Simulation summary

Q: What does r2SCAN+rVV10 with HSE06 band edges give for Ru on Mo's site in 2H-MoS2 (space group P63/mmc) (remark: a charge may not be stable)?
A: The most positive stable charge state is 2 e.

Task: estimate the PBEsol (partly with r2SCAN force constants) + T-matrix result for the La_Si defect in 4H-SiC (4H polytype, quasi-cubic (k) Si site, charge -1) (remark: not checked against measurements; the defect's scattering is probably a little low; a weak resonance can come from the cell's size; from a small supercell, whose images affect the defect strongly).
Answer: resonance frequency for phonon scattering 2.7 THz

Task: estimate the HSE06 on r2SCAN+rVV10 geometries result for Hf-site Al at the (011) head-to-tail 90° domain boundary in ferroelectric Pca21 HfO2 (a twin that exchanges b and c, by the operation (a,c,b), charge -1, defect at (0.5, 0.5, 0) of the non-polar parent's cell, one defect per 74 Å² of wall) (remark: not checked against measurements; the two domains differ here, though by symmetry they shouldn't; the periodic cell distorts the wall's potential step; the wall slides freely from some places; the wall is held partway through a step, so it depends on the defects' spacing; uncorrected for its images' field, which can attract the wall).
Answer: defect binding energy at the domain wall, where positive values favour binding 0.231 eV

Q: What does optB88-vdW//r2SCAN+rVV10 give for H2 adsorbed on β-Si3N4(0001) with 6.0 OH and 6.0 NH per nm², carrying the product of O-H* + MoO2Br2 → O-MoO2Br* + HBr (1.50 nm² cell) (remark: not checked against measurements; the reference surface relaxed to a lower form; the slab has a lower form)?
A: The energy of molecular adsorption, with negative values meaning bound is -0.09 eV.

Q: What does r2SCAN+rVV10 give for HfCp(NMe2)3 adsorbed on bare Ge(100), with buckled dimers (p(2×2)) (coverage 0.78 per nm², intact) (remark: partly dissociated, with a bond stretched by over 18%)?
A: The Bader charge on the adsorbate (net, positive for electron loss) is 0.06 e and the ΔE_vac on adsorption is -1.47 eV.

When Si (Fd-3m) is measured, the defect level below the conduction band is 0.32 eV (for Rh, acceptor, substitutional) and the defect level below the conduction band is 0.31 eV (for Rh, acceptor, substitutional).
Q: What does DD-RSH-CAM give for the Rh_Si defect in Si (remark: not converged with the cell's size; less sure for a partly filled d or f shell)?
A: The (0/-) thermodynamic transition level above the valence band edge is 0.96 eV and the (0/-) thermodynamic transition level below the conduction band edge is 0.13 eV.

Task: estimate the PBEsol on r2SCAN geometries result for the recoil ejection of O from the surface of fluorinated monoclinic HfO2(001), with 7.6 bridging F per nm² (kick along the outward normal to the O atom, which has 3 O-Hf bonds to the surface and lies 1.71 Å below the highest atom, 1.06 nm² cell at 0 K) (remark: not checked against measurements).
Answer: neutral O removal energy at frozen geometry 10.21 eV

Task: estimate the r2SCAN on r2SCAN+rVV10 geometries result for an I atom (bonded to In of the surface; accepting 2 H bonds from O) of reacted SiH2I2 (split into SiH2 (on O), I (on Zn) and I (on In)) on amorphous InGaZnO4 with 6.9 OH per nm² (coverage 0.86 per nm²) (remark: one small patch, and a learned potential made the glass; the surface is metastable, as it has a lower form; other products may be lower).
Answer: net Bader charge of the iodine atom in the ground state -0.48 e, final-state Bader charge of I, including the core-hole charge 0.16 e and extra electrons in the adsorbate's Bader volumes with the core hole relative to the ground state (overestimate of charge transfer) 0.31

Q: What does r²SCAN give for a free-standing 0.72 nm thick (100) film of NiAl (space group Pm-3m) (5 atomic layers, both faces Al-terminated, with 6.1 N atoms/nm² adsorbed in an ordered layer on the top face, 300 K, current along [011]) (remark: not checked against measurements)?
A: The width-normalised Sharvin conductance G_Sh/W is 7.13 G₀/nm, the Sharvin conductance per unit cross section G_Sh/A is 0.772 ×10¹⁵ S/m², the bulk-normalized ballistic conductance per area is 0.751 and the fraction of bulk conductivity at the same constant scattering time is 0.675.

Q: What does r2SCAN with HSE06 band edges give for the Cr_i defect in diamond (C) (remark: a lower state may be missing; less sure for a partly filled d or f shell; an unsure finite-size correction; the host's gap may be too narrow)?
A: The (2+/+) thermodynamic transition level above the valence band edge is 0.60 eV and the (2+/+) thermodynamic transition level below the conduction band edge is 4.69 eV.

Task: estimate the ωB97X-D3(BJ) result for gaseous GaPhCl2 (name: dichloro(phenyl)gallium).
Answer: charge on the Ga atom from Hirshfeld population analysis (HPA) 0.51 e, Hirshfeld charge on the phenyl ligand -0.07 e and Hirshfeld net atomic charge on each chlorine -0.22 e

Q: What does GGA-PBEsol give for monoclinic (P21/c) HfO2 with Y on 6.25% of the cation sites and Nb on 6.25% of the cation sites (stress-free, one quasi-random Hf28Y2Nb2O64 cell)?
A: The one third of the trace of the static dielectric tensor at fixed strain is 19.3, the lowest eigenvalue of the clamped static dielectric tensor is 15.6, the intermediate principal value of the clamped static dielectric tensor is 20.1 and the largest principal static ε_r at constant strain is 22.1.

Q: What does LAK + Landauer transport give for the Σ11 (110)/(-7 -7 12)[1-10] asymmetric tilt grain boundary in bcc Mo (remark: the same calculation in r2SCAN missed its lab check)?
A: The resistance-area product is 1.15 fΩ m², the electron reflection coefficient R (mean), (110) side incidence is 55.7 %, the electron reflection coefficient R (mean), (-7 -7 12) side incidence is 57.4 % and the Landauer G/A is 0.4924 ×10¹⁵ S/m².

Task: estimate the RPBE//rev-vdW-DF2 result for the surface reaction IrCl_ad → Ir_ad + Cl_ad on Si/Ir(111) (Si precoverage 16.5 atoms nm⁻²) (1.03 nm² cell) (remark: this method puts whole depositions too far uphill; the surface itself rearranges; the layer rearranges into a lower form than its reference; an adsorbed state may be short-lived; the layer has a lower arrangement that the search missed; the layer is metastable).
Answer: reaction energy at infinite separation of the adsorbed species -0.57 eV

Task: estimate the rev-vdW-DF2//r2SCAN+rVV10 result for the removal of one surface atom as Cu(g) on N adsorbed on clean Cu(111), coverage 6.1 nm⁻² (0.66 nm² cell) (remark: not checked against measurements; a rebuilt layer, which a real surface needn't reach; an upper bound).
Answer: lowest removal energy found among the sites, with any ligands supplied by the surface 2.99 eV

Q: What does r2SCAN+rVV10 give for SiMe3(OMe) adsorbed on Si0.5Ge0.5(100)-(2×1), with one H on each dimer atom (coverage 0.82 per nm², intact) (remark: one random arrangement of the alloy)?
A: The Bader charge on the adsorbate (net, positive for electron loss) is -0.02 e and the ΔE_vac on adsorption is -0.39 eV.

Q: What does r2SCAN+rVV10 give for initially bare α-Al2O3(0001), after adsorbing 2.9 HCl per nm² (1.37 nm² cell)?
A: The change in the vacuum level from the unmodified surface, with potentials aligned deep in the slab is 2.04 eV.

Q: What does B3LYP-D4/C-PCM give for Si–Si oxidation in SiH(OH)2–SiH3 (Si cluster model) by CH3COOOH(aq) (3 further explicit waters, etchant at 1 mol/L, multistep oxidation) (remark: this method missed its lab check)?
A: The free energy rise between the two structures that determine the ωB97M-V barrier (25 °C) is 65.2 kJ mol⁻¹.

Q: What does optB88-vdW on rev-vdW-DF2 geometries give for an ordered monolayer of the thiol C8H18S (R-SH → RS* + H*, R = octyl, H* on a surface anion) on bare GaN(10-10) (remark: not checked against measurements; a small difference, which magnifies errors)?
A: The energy change per molecule added on taking the packing density from 2.43 to 3.04 per nm² (negative if energy is released) is -4.2 eV and the energy change per molecule added on taking the packing density from 3.04 to 4.06 per nm² (negative if energy is released) is -3.5 eV.

Q: What does PBE0-D3(BJ)//ωB97X-D3(BJ) give for the gas-phase dissociation AsCl2Br → AsCl2 + Br (remark: not checked against measurements)?
A: The BDE at 0 K is 2.61 eV.

Task: estimate the PBEsol on rescaled r2SCAN geometries (VASP) result for Cd_Al at the (111) CTB in Al (space group Fm-3m) (remark: not checked against measurements).
Answer: E_seg at the site nearest the fault plane, negative for binding -0.024 eV

Q: What does r2SCAN with HSE06 band edges give for the N_i defect in HfZrO4 (space group P-1) (an ordered alloy) (remark: a lower state may be missing; the host's gap may be too narrow)?
A: The (3+/2+) thermodynamic transition level above the valence band edge is 0.93 eV, the (3+/2+) thermodynamic transition level below the conduction band edge is 4.45 eV, the (2+/+) thermodynamic transition level above the valence band edge is 1.83 eV, the (2+/+) thermodynamic transition level below the conduction band edge is 3.55 eV, the (+/-) thermodynamic transition level above the valence band edge is 2.42 eV and the (+/-) thermodynamic transition level below the conduction band edge is 2.96 eV.

Task: estimate the ωB97X-D3(BJ) result for the reactant complex of the gas-phase ligand exchange ScCl3 + Al(CH3)3 → Sc(CH3)Cl2 + Al(CH3)2Cl (singlet).
Answer: distance between the Al and Cl atoms that become bonded in the reaction 5.30 Å and Al-Cl Mayer bond order (bond formed by the reaction) 0.00

Q: What does RPBE//PBE0-D3(BJ) give for the gas-phase reaction Si(CH3)3(OCH(CH2N(CH3)2)(CH3)) → Si(CH3)3(OC(CH2)(CH3)) + HN(CH3)2 (remark: not checked against measurements)?
A: The reaction enthalpy at 298 K is 3.5 kJ mol⁻¹.

Task: estimate the ωB97M-V//ωB97X-D3(BJ) result for the gas-phase dipolar dissociation e⁻ + W(CO)3(N2) → W(CO)2(N2)⁻ + CO⁺ + e⁻ (remark: not checked against measurements).
Answer: thermochemical reaction threshold ΔE(0 K) 15.01 eV

Task: estimate the ωB97M-V/SMD//B3LYP-D4 result for the aqueous cleavage of the Si-O bond of Si(OH)-O at a corner of the cage Si4O6, whose other corners bear H (a cluster model of SiO2) by HF2⁻ (3 further explicit waters, etchant at 1 mol/L, associative path) (remark: this method missed its lab check).
Answer: Gibbs energy of activation at 25 °C taken as the largest increase from the reactants or any preceding minimum 29.0 kJ mol⁻¹, common logarithm of the transition-state theory (TST) rate per bond per second in 1 molar etchant at 25 °C 7.7 and per-bond log_10(k_TST/L mol⁻¹ s⁻¹) at 25 °C in the dilute limit 7.7

Task: estimate the LAK on r2SCAN geometries result for a Ga atom (bonded to 4 O; 2.93 Å from the defect) at an O vacancy (charge +2; the missing O was bonded to 1 In and 2 Ga; nearest metals Ga at 2.1 Å, Ga at 2.3 Å, Ga at 2.5 Å, In at 2.9 Å and Ga at 2.9 Å) in amorphous In-Ga-Zn oxide (In:Ga:Zn = 1:4:1) (remark: such values missed their lab check; a learned potential made the glass).
Answer: ⁷¹Ga quadrupolar coupling constant C_Q 17.7 MHz

Q: What does CCSD(T)//ωB97X-D3(BJ) give for the gas-phase ion-pair formation e⁻ + B(O)Me → BMe⁺ + O⁻ + e⁻ (remark: not checked against measurements)?
A: The thermochemical reaction threshold ΔE(0 K) is 16.61 eV.

Q: What does ωB97M-V/C-PCM//B3LYP-D4 give for Si–N bond cleavage in the silicon nitride cluster model Si(NHSiH3)2(OH)-NHSiH3 by HF with HCl in aqueous solution (3 further explicit waters, etchant at 1 mol/L, its parts already together, associative path) (remark: this method missed its lab check; ωB97M-V's Si-N barriers are far below those from measured etch rates)?
A: The Gibbs energy of activation at 25 °C taken as the largest increase from the reactants or any preceding minimum is 44.0 kJ mol⁻¹ and the log10 of the reaction rate per bond in 1/s from the Eyring equation at 25 °C with the preassociated etchant complex at 1 M is 5.1.

Task: estimate the r²SCAN result for the Mg_Si–S_O complex in α-quartz SiO2 (charge +2).
Answer: Bader charge of one O atom 1.3 Å from the defect center -1.38 e, Bader charge of one O atom 1.6 Å from the defect center -1.37 e, Bader charge of one O atom 1.8 Å from the defect center -1.56 e, Bader charge of one Si atom 2.7 Å from the defect center 3.06 e, Bader charge of one Si atom 3.0 Å from the defect center 3.22 e and Bader charge of one Si atom 3.1 Å from the defect center 3.22 e

Task: estimate the transition-state theory on ωB97M-V//PBE0-D3(BJ) result for the gas-phase reaction SiMe2Cl2 + HF → SiMeFCl2 + CH4 (remark: not checked against measurements; the barrier from the reactants' complex may be much higher).
Answer: common logarithm of the pseudo-unimolecular rate constant in s⁻¹ at 200 °C with the co-reactant at 100 Pa -14.2, common logarithm of the pseudo-unimolecular rate constant in s⁻¹ at 300 °C with the co-reactant at 100 Pa -11.3 and common logarithm of the pseudo-unimolecular rate constant in s⁻¹ at 400 °C with the co-reactant at 100 Pa -9.2

Task: estimate the PBE0-D3(BJ)/SMD//B3LYP-D4 result for the aqueous cleavage of the Si-O bond of SiH2(SiH3)-OH (a cluster model of silicon) by HF (3 further explicit waters, etchant at 1 mol/L, associative path) (remark: this method missed its lab check; in ωB97M-V/SMD it lies below a neighboring minimum, so is no barrier from that side).
Answer: G(TS1) − ΣG(isolated reactants) at 25 °C (Si–F bond formation and 2 H transfers) 54.2 kJ mol⁻¹ and TS2 free energy vs. free reactants (2 H transfers, 25 °C) 51.8 kJ mol⁻¹